formula, space group, method, remark, enthalpy of formation [eV/atom]
SnGeSeTe, "R3m, no. 160", r²SCAN+SOC, doubtful: it includes the strain energy of another functional's geometry, -0.19
IrCoSi₂, "P2₁, no. 4", DFT (PBE), -, -0.57
CaFI, "P6₃/mmc, no. 194", r²SCAN+D3(BJ), doubtful: it includes the strain energy of another functional's geometry, -2.95
PdNiSi₂, "Pmn2₁, no. 31", DFT (PBEsol), -, -0.56